1. monoclinic C24H16N2 (No. 14): DFT (LDA) computed bandgap energy 1.67 eV
2. α′-Ag3In: MS2 electronic density of states near the Fermi level (within about 0.2 eV) 0.299 states/eV per atom, ⟨vF⟩ 12.20 10⁵ m/s